ZnSc2S4 (No. 227), gap: G0W0, wavelength: 589, thickness: 500 by r2SCAN+rVV10 with independent particles and G0W0's gap, where absorption reaches 1 per μm (remark: 1.06 eV above the gap) => optical absorption edge taken at α = 1 μm⁻¹ 3.11 eV